Crystal	Symmetry	System	Method	Remark	Result
MgTiRuIr	Imm2	-	SCAN+rVV10	-	V/N 14 A^3/atom
YScAl2N4	P4/mmm	-	DFT (r2SCAN)	without LO-TO splitting	maximum zone-center phonon frequency (no LO-TO splitting) 692 cm⁻¹
cubic Hf-Mn-Ru compound Hf2MnRu	No. 225	-	DFT (r2SCAN)	without LO-TO splitting	maximum zone-center phonon frequency (no LO-TO splitting) 219 cm⁻¹
phi-AgIn2	-	-	optB88-vdW	-	electronic DOS in a window of about ±0.2 eV centered on the Fermi energy 0.423 states/eV per atom
orthorhombic In2Al2NP3	No. 38	-4.5% biaxial strain in the (001) plane	DFT (r2SCAN)	-	energy difference ΔE with respect to the unstrained lattice 33.34 meV per atom; mean in-plane stress (negative in compression) -6.228 GPa
trigonal Au-Ga compound Au3Ga2	No. 164	-	HISS+SOC	-	calculated energy band gap 0.0 eV
MgTiCu2Ga2	P-3m1	-	DFT (r2SCAN)	-	ρ_0 × λ (∥ c) 13.59 10⁻¹⁶ Ω m²
monoclinic sodium gallium arsenide NaGaAs	No. 12	-	HSE12	-	V/N 23 A^3/atom